DFT results

[r2SCAN+rVV10] a shorted capacitor of tetragonal (P4mm) PbZr0.5Ti0.5O3 (001) between Ni(001) electrodes, 16 cation planes thick, ending in (Zr,Ti)O2 below and PbO above, ordered alloy, fcc Ni strained to fit the film, single domain, polarized away from the top interface, planes counted from the interface that the polarization points away from (remark: not checked against measurements; an interface reacted): DOS(EF) of cation plane 1 = 0.089 per eV per cation, DOS(EF) of cation plane 2 = 0.023 per eV per cation, DOS(EF) of cation plane 3 = 0.0028 per eV per cation, DOS(EF) of cation plane 4 = 0.00064 per eV per cation, DOS(EF) of cation plane 5 = 0.00011 per eV per cation, DOS(EF) of cation plane 6 = 2.1e-05 per eV per cation
[RPBE on r2SCAN geometries] Sb2Te3, recoiling Sb atom, tetradymite structure, primary knock-on atom coordinated by 6 Te, 140-atom simulation cell at 0 K with the r2SCAN+rVV10 lattice, recoil roughly antiparallel to one bond (about 3° off), 3° from the nearest bond direction, 127° from [0001], straight-line path passing 0.2 Å from the Te atom 3.2 Å ahead, single 22.6 eV recoil event (remark: not checked against measurements): highest potential energy of any trajectory frame, referenced to the ideal crystal = 12.46 eV